We ran rev-vdW-DF2 on Hf3PtSe8 (P1) (ordered, space group P1) and found that its ρ is 7.825 g/cc, its mean nearest-neighbour distance is 2.604 Å, its cell length a is 7.201 Å, its lattice constant b is 7.356 Å and its c lattice constant is 11.51 Å.

We ran GGA-PBEsol on CmPd3 (Pm-3m) (-1.5% uniaxial strain along [110]) and found that its ρ is 13.83 g/cc, its mean nearest-neighbour distance is 2.848 Å, its shortest Pd–X distance (X in the first shell) is 2.848 Å, its longest Pd bond length in the first coordination shell is 2.896 Å and its average strain perpendicular to the loading direction is 0.478 %.

When VRh2 (I4/mmm) is calculated with r²SCAN, the ρ is 10.49 g/cc, the mean nearest-neighbour distance is 2.595 Å, the cell length a is 2.709 Å, the c lattice constant is 11.07 Å and the average of the 12 shortest interatomic distances from the V site is 2.633 Å.

When Cs2CdGeO4 (I-4) is calculated with GGA-PBEsol, the ρ is 5.565 g/cc, the mean nearest-neighbour distance is 2.138 Å, the cell length a is 6.184 Å, the c lattice constant is 8.034 Å and the average of the 4 shortest interatomic distances from the Cs site is 3.021 Å.